Simulation summary

AM05 predicts that Ba2CoLaO6 (Fm-3m, #225) has an electronic DOS in a window of about ±0.2 eV centered on the Fermi energy of 0.533 states/eV per atom, a spin polarisation near the Fermi level of -99.19 % and a maximum site-projected spin moment of 1.350 μB.
rMS-RPBEl predicts that Zn2EuSb2 (P-3m1) has an electronic DOS in a window of about ±0.2 eV centered on the Fermi energy of 0.710 states/eV per atom, a spin polarisation near the Fermi level of 91.60 % and a maximum site-projected spin moment of 6.610 μB.
TM gives Fe8Ru (I4/mmm, #139) an electronic DOS in a window of about ±0.2 eV centered on the Fermi energy of 1.158 states/eV per atom, a spin polarisation near the Fermi level of 8.80 % and a maximum site-projected spin moment of 1.348 μB.
DFT-PBEsol predicts that Ti3MnPd4 (P4/mmm) (-2.4% biaxial strain in the (001) plane) has an electronic DOS in a window of about ±0.2 eV centered on the Fermi energy of 0.647 states/eV per atom, a strain energy of 7.553 meV/atom and a mean in-plane normal stress in the tension-positive convention of -2.997 GPa.
DFT (LDA) gives D019 MoCo3 (P63/mmc) an electronic DOS in a window of about ±0.2 eV centered on the Fermi energy of 1.124 states/eV per atom and a maximum site-projected spin moment of 0.001 μB.
AM05 gives As3Cu2RbZn2 (P-4m2, #115) an electronic DOS in a window of about ±0.2 eV centered on the Fermi energy of 0.448 states/eV per atom.
DFT-PBEsol predicts that C5CrMo2Zr2 (R3m, #160) (uniaxial ε_[0001] = +2%, ε⊥ = 0) has an electronic DOS in a window of about ±0.2 eV centered on the Fermi energy of 0.356 states/eV per atom, a spin polarisation near the Fermi level of 16.30 %, a maximum site-projected spin moment of 1.701 μB, a strain energy of 5.780 meV/atom and an applied uniaxial stress (σ > 0 for tension) of 8.762 GPa.
DFT-PBEsol gives Co4GeSi3V2 (Amm2, #38) (remark: doubtful) an electronic DOS in a window of about ±0.2 eV centered on the Fermi energy of 0.720 states/eV per atom and a maximum site-projected spin moment of 0.876 μB.